Calculated properties

Task: estimate the RPBE//rev-vdW-DF2 result for the elementary step CH3CH2OH* + F* → CH3CH2O* + HF* on Mo(110) (remark: a lower minimum lies just before the saddle).
Answer: ΔE‡ from the separately adsorbed reactants 0.43 eV